First-principles data

| compound | case | method | remark | core-level Co 2p3/2 binding energy (from the Fermi level, calibrated to one measured line) [eV] |
|---|---|---|---|---|
| clean (0001) surface of cobalt | surface Co atom (bonded to 9 Co, and to Cl of the adsorbate; 0.1 Å above the adsorbate-free surface's top heavy atom; one of 6 alike) beside the adsorbed product of the step SiH2Cl* → SiH2* + Cl* (earlier: SiH2Cl2 dissociates at its bond to Cl), adsorbate coverage of 1.19 per nm² | RPBE ΔSCF on r²SCAN+rVV10 geometries | its lab check passed, but had no case like this; its calibration, in a metal, may not carry over; the product may have lower forms; about the mean of a spin-split line | 778.12 |